Computed values

With r²SCANh, we obtain for Zn2SnGeN4 [No. 7] a calculated bandgap energy of 2.1 eV. With DD-r²SCANH with spin-orbit coupling, we obtain for RbAuH3 [No. 139] a calculated bandgap energy of 3.4 eV. Calculations on As2Te2Se [No. 14] with HSE06 hybrid DFT yield a calculated bandgap energy of 1.5 eV. Measurements on As2Te2Se (amorphous) find an optical gap of 0.83 eV (298 K, photon energy where absorption coefficient is about 8 cm-1, optical transmission). Calculations on Pb4Sn2TaAsO13 [No. 4] with HSE06 hybrid DFT yield a calculated bandgap energy of 2.4 eV. Calculations on K3SrScTi3O10 [No. 6] with HSE06 hybrid DFT yield a calculated bandgap energy of 5.0 eV. With HSE06 hybrid DFT, we obtain for GeSiAs [No. 166] a calculated bandgap energy of 0.4 eV. Calculations on ordered GeTe0.75Se0.25 [No. 160] with HSE06 hybrid DFT yield a calculated bandgap energy of 0.8 eV. Calculations on Au2Be [No. 139] with r2SCAN meta-GGA yield a calculated bandgap energy of 0.0 eV.